Calculated properties

Crystal & Case & Method & Remark & Result \\
\hline
gaseous ZnH(hmds) & name: (bis(trimethylsilyl)amido)hydridozinc & B2GP-PLYP-D3(BJ)//ωB97X-D3(BJ) & not checked against measurements; the ion is at best metastable & AEA -0.10 eV; vertical detachment energy of the anion 1.06 eV \\
the aqueous equilibrium [Fe(H2O)6]³⁺ + NCS⁻ ⇌ [Fe(NCS)(H2O)5]²⁺ + H2O & ligand, in any protonation state: thiocyanate & r²SCAN-D4/SMD//B3LYP-D4 with no outer waters & the same calculation in ωB97M-V/SMD missed its lab check; the method's mean absolute error on like measurements is 8.8 log units & log10 of the association constant at 25 °C 17.0 \\
amorphous InGaZnO4 (cooled at 270 K/ps) & Zn atom (bonded to 4 O at 1.91 to 2.12 Å), defect-free, quenched sample 4 & LAK on r²SCAN geometries & such values missed their lab check; a learned potential made the glass & zinc-67 quadrupolar coupling C_Q 21.1 MHz \\
Si(CH3)3(N(CH3)2) + AlCl3 → SiCl(CH3)2(N(CH3)2) + Al(CH3)Cl2 (gas phase, ligand exchange) & - & transition-state theory with Eckart tunneling on ωB97M-V//ωB97X-D3(BJ) & not checked against measurements; the pair may be trapped as a complex & log₁₀ of the rate coefficient in cm³ molecule⁻¹ s⁻¹ at 100 °C in the high-pressure limit -23.4; log₁₀ of the rate coefficient in cm³ molecule⁻¹ s⁻¹ at 200 °C in the high-pressure limit -21.7; log₁₀ of the rate coefficient in cm³ molecule⁻¹ s⁻¹ at 300 °C in the high-pressure limit -20.6; log₁₀ of the rate coefficient in cm³ molecule⁻¹ s⁻¹ at 400 °C in the high-pressure limit -19.8 \\
clean (10-10) surface of AlN & B atom (in BCl2; bonded to 2 Cl, and to N of the surface) of reacted BCl3 (split into BCl2 (on Al and N) and Cl (on Al)), coverage 1.08 per nm² & r²SCAN on r²SCAN+rVV10 geometries & other products may be lower; less sure, as electrons probably drifted into a level that the hole pulls down & q_Bader(B) with the core hole (hole charge included) 0.89 e; adsorbate's uptake of Bader electrons in response to core ionisation (overstates the charge transfer) 0.99 \\
the aqueous cleavage of the Si-O bond of Si(OH)2-O in the ring Si(OH)2O(SiH2O)4 (a cluster model of SiO2) by acid hydrolysis with H3O⁺ & 3 further explicit waters, etchant at 1 mol/L, associative path & PBE0-D3(BJ)/SMD//B3LYP-D4 & this method missed its lab check; probably too high, as the hydronium must stay beside the bond & G_rel of the reactant complex (RC) at 25 °C, with the infinitely separated reactants set to zero 21.7 kJ mol⁻¹; first transition-state free energy referenced to the reactants at infinite separation (silicon–oxygen bond formation, 25 °C) 75.3 kJ mol⁻¹; Gibbs energy change from the separated reactants to the first intermediate (adduct) at 25 °C 76.9 kJ mol⁻¹; G_rel of the 2nd TS (H transfer, 25 °C, reference: reactants at infinite separation) 86.3 kJ mol⁻¹; Gibbs free energy of the second intermediate (adduct) relative to the separated reactants at 25 °C 85.1 kJ mol⁻¹; ΔG(separated reactants → TS3, 25 °C) for Si–O cleavage coupled with 2 H transfers 83.9 kJ mol⁻¹ \\
bare Ru(0001) surface & C atom (bonded to H, N and C, and to Ru of the surface; one of 2 alike) of intact adsorbed imidazole, coverage 0.99 per nm² & RPBE ΔSCF on r²SCAN+rVV10 geometries & not checked against measurements & core-level C 1s binding-energy shift (relative to C bonded to H, C and N in gaseous imidazole, 1.37 and 1.37 Å from its heavy neighbours, after adding the adsorbate-free surface's work function) -0.97 eV \\
CH3CH2CH3* ⟶ CH3CH2CH2* + H* at the Al-terminated (110) facet of γ-phase TiAl & - & rev-vdW-DF2 & - & C-H separation at the saddle point for the dissociating bond 1.56 Å; ν_imag of the transition state (magnitude, slab frozen) 1338 cm-1; net Bader charge of the adsorbate at the transition state -0.73 e; ZPE correction to Ea,fwd -0.18 eV \\